{"formula": "intermediate of the gas-phase ligand exchange Ir(hfac)(CO)2 + AlCl3 → IrCl(CO)2 + Al(hfac)Cl2", "case": "singlet, with both the old and the new bonds; hfac: hexafluoroacetylacetonate", "xc": "ωB97X-D3(BJ)", "ΔS(298 K, 1 bar) relative to separated reactants [J/(mol K)]": -173.2, "net charge of the first reactant fragment from Hirshfeld population analysis [e]": 0.12}
{"formula": "ZrCl4/Si(111)-(2×2) adatom/rest-atom reconstruction (bare)", "case": "undissociated, 0.65 molecules/nm²", "xc": "r2SCAN+rVV10", "remark": "partly dissociated, with a bond stretched by over 18%; at best metastable, as a reacted form is lower in r2SCAN+rVV10", "sum of the net atomic Bader charges over the adsorbate [e]": -0.46, "ΔE_vac on adsorption [eV]": 0.20}
{"formula": "hexacoordinate site on the (01-12) face of GaF3", "case": "reaction Ga(C2H5)2* + F* → Ga vacancy + GaF(C2H5)2(g) at a top Ga atom (originally bonded to 6 F), periodic surface cell, 2.01 nm² in area", "xc": "rev-vdW-DF2//r2SCAN+rVV10", "remark": "not checked against measurements; a state may be metastable", "desorption energy (E_des) of the etch product [eV]": 2.42}
{"formula": "hydroxylated α-Al2O3(0001), with 15.3 bridging OH per nm²", "case": "reaction O-H* + BF3 → O-BF2* + HF (first ligand exchange), 1.37 nm² cell", "xc": "r2SCAN+rVV10", "pre-reaction HOMO level of the slab relative to E_vac [eV]": -5.57, "vacuum-referenced LUMO level of the slab prior to the reaction [eV]": -0.59, "E_HOMO (slab, vs. vacuum, after reaction, any gas product removed) [eV]": -6.03, "E_LUMO − E_vac of the slab after reaction, with any gaseous byproduct removed [eV]": -0.81}
{"formula": "La–Gd co-doped polar o-phase Hf0.5Zr0.5O2 (Pca2_1) with La on 3.12% and Gd on 3.12% of cation sites, compensated by vacancies on 1.56% of O sites", "case": "zero stress, single Hf15Zr15LaGdO63 SQS, homogeneous polarization switching via Pbcm, O ions crossing the cation planes", "xc": "GGA-PBEsol", "remark": "the same calculation in r2SCAN+rVV10 missed its lab check; real films switch at far lower fields", "intrinsic coercive field for forward switching, from the steepest slope of the energy path [MV/cm]": 16.6, "intrinsic coercive field from max. dE/dP along the path, backward switching [MV/cm]": 16.9}
{"formula": "(Mg, Nb) co-doped monoclinic ZrO2 (P21/c) with 3.12% Mg and 6.25% Nb on the cation sites", "case": "stress-free, Zr29Nb2MgO64 SQS supercell, one configuration", "xc": "r2SCAN meta-GGA", "remark": "not checked against measurements", "ΔE vs. Pca2_1 [meV per formula unit]": -48.2}
{"formula": "the reaction SiHCl3* → SiCl3* + H* on Si-terminated MnP-type RhSi(011) (axes b < a < c) precovered with 10.1 F per nm²", "case": "1.58 nm² cell", "xc": "RPBE//rev-vdW-DF2", "remark": "the layer has a lower arrangement that the search missed; the surface itself rearranges; counts from the reactant's rearranged layer; the top may be too high, as its layer is in a higher form than the reactant's; may include a further rebuilding of the surface; any barrier to entering the layer is left out", "transition-state energy relative to the gas-phase reactant [eV]": 1.81}
{"formula": "MgZnSe2", "sg": "P-4m2", "case": "interstitial Ti, an ordered alloy", "xc": "r2SCAN+rVV10", "titanium Bader net charge at a total defect charge of +4 [e]": 1.66, "titanium Bader net charge at a total defect charge of +3 [e]": 1.48, "titanium Bader net charge at a total defect charge of +2 [e]": 1.28, "titanium Bader net charge at a total defect charge of +1 [e]": 1.01}
{"formula": "polar orthorhombic (Pca21) ZrO2", "case": "clamped to the polar phase's (011) plane at -2% biaxial strain, in its own lowest orientation", "xc": "DFT-LDA", "remark": "not checked against measurements", "pseudocubic short-axis length [angstrom]": 5.023, "median of the three pseudocubic lattice parameters [angstrom]": 5.025, "longest pseudocubic lattice parameter [angstrom]": 5.109}
{"formula": "amorphous In-Zn-O with In:Zn = 2:1", "case": "Zn atom (bonded to 4 O; 3.87 Å from the defect) at an O vacancy holding two H (charge 0; as two H on metals; the missing O was bonded to 4 In; nearest metals In at 2.1 Å, In at 2.3 Å, In at 2.4 Å, In at 2.8 Å and Zn at 3.7 Å)", "xc": "r2SCAN meta-GGA", "remark": "not checked against measurements; a learned potential made the glass; with the core hole its sign may differ", "Zn 1s BE shift (initial state only) vs. mean Zn BE of the defect-free film [eV]": 0.21, "Zn 1s BE shift (initial state only, same atom, defective minus pristine) [eV]": 0.01}
{"formula": "pre-reaction complex for the gas-phase abstraction reaction MoO2F2 + SiCl3 → MoO2F + SiCl3F", "case": "spin multiplicity 2", "xc": "PW6B95-D3(BJ)//ωB97X-D3(BJ)", "remark": "not checked against measurements", "enthalpy relative to the separated reactants at 298 K [kJ mol⁻¹]": -14.4}
{"formula": "V_O + S near the interface of a-SiO2 on a-InGaZnO4", "case": "z = 6.4 Å into amorphous InGaZnO4, with z = 0 at interface 1", "xc": "HISS", "remark": "one site in one model; shallow levels aren't counted; the passivant doesn't stay bonded at the defect; includes a wider rearrangement of the stack; a more oxidized form may be more stable", "q(E_F = E_VBM), a-InGaZnO4 [e]": 6, "stable charge q with the Fermi energy at the amorphous InGaZnO4 conduction-band edge [e]": 0.00}
{"formula": "alpha-GaN", "case": "N interstitial next to substitutional As on the N site, N↑ − N↓ equivalent to 0 μB at q = +1 and 1 μB at q = 0, higher-lying local minimum at q = +1", "xc": "HISS", "remark": "the pair isn't bound at some charges", "generalized coordinate change ΔQ, charge states +1/0 [amu^½ Å]": 1.21, "largest atomic displacement between the +1 and 0 charge states [angstrom]": 0.06}
{"formula": "Al-site-doped AlSb (F-43m) with 2.7×10²⁰ Sn atoms per cm³ (1.56% of that sublattice)", "case": "ordered neutral dopants, r2SCAN+rVV10 lattice parameters of the pristine host, spin-orbit coupling neglected", "xc": "TASK on r2SCAN geometries", "remark": "not checked against measurements; one dopant per cell can't show mixed charge states", "number of free charge carriers in the host bands per impurity atom": 0.00}
{"formula": "Ni dopant in an asymmetrical Σ9 [1-10] (111)/(-1-15) tilt grain boundary of FCC Cu", "case": "Cu substitutional site, 3.6 Å off the boundary plane, 1 solute/1.00 nm²", "xc": "r2SCAN meta-GGA", "remark": "this method missed its lab check", "solute segregation energy, referenced to a substitutional site in bulk Cu (negative values favour segregation) [eV]": 0.01}
{"formula": "ZrHfO4", "sg": "Cmmm", "case": "substitutional Pt on the Hf site", "xc": "r2SCAN with HSE06 band edges", "remark": "a charge may not be stable", "zero-phonon transition energy for hole capture by the q = -1 defect [eV]": 3.24, "reorganisation energy λ for hole capture by a centre of charge -1 [eV]": 1.39, "average phonon energy for hole capture in charge state -1 [meV]": 55, "lower limit on the Huang–Rhys factor for hole capture by a center of charge -1": 25.1, "classical hole capture barrier (q = -1) [eV]": 0.62, "luminescence band width at room temperature for capture of a hole by the defect with charge -1 [eV]": 0.73}